Computed values

Q: What does r2SCAN ΔSCF on r2SCAN+rVV10 geometries give for an O atom (in C11H10Co2O5; bonded to C; O-C 1.18 Å) of the adsorbed product of the step CCTBA → CO* + C11H10Co2O5* (CCTBA dissociates at its Co-C bond) on pristine cobalt (0001) substrate (coverage 1.19 per nm²) (remark: not checked against measurements; the product may have lower forms)?
A: The ΔEB(O 1s) + Φ(adsorbate-free surface), relative to gaseous Co2(CO)6(HC≡CtBu), O bonded to C is -3.26 eV, the initial-state part of the O 1s shift (relative to O bonded to C in gaseous CCTBA, after adding the adsorbate-free surface's work function) is -0.44 eV and the final-state (screening) part of the O 1s shift (relative to O bonded to C in gaseous CCTBA, after adding the adsorbate-free surface's work function) is -2.82 eV.

Task: estimate the r2SCAN ΔSCF result for a hydroxyl's O at interstitial H (charge -1; with two electrons trapped on metals) in amorphous In-Ga-Zn oxide (In:Ga:Zn = 3:2:1) (remark: a learned potential made the glass; without the cell's charged background, about 0.2 eV higher per unit of positive charge; most sites may ionize in a larger cell; some sites aren't minima in HSE06; some sites include a lasting rearrangement of the glass; most sites are probably less stable than at charge +1).
Answer: average O 1s binding energy shift of 32 sites with respect to the O average in the defect-free film 1.14 eV, shift in O 1s core-electron binding energy (ΔCEBE) from the O average of the film without defects, minimum of 32 sites 0.41 eV, O 1s core-level binding energy shift relative to the O average in the defect-free film (maximum over 32 sites) 2.40 eV, O 1s core-level shift (CLS) from the mean O 1s binding energy of the defect-free film, averaged over the 9 sites with 2 In and 1 Ga nearest neighbours 1.27 eV, O 1s core-level shift (CLS) from the mean O 1s binding energy of the defect-free film, averaged over the 3 sites with 2 In and 1 Zn nearest neighbours 1.23 eV and O 1s ⟨ΔEb⟩ over the 3 sites with bonds to 3 In (zero at the mean O binding energy of the film without defects) 1.07 eV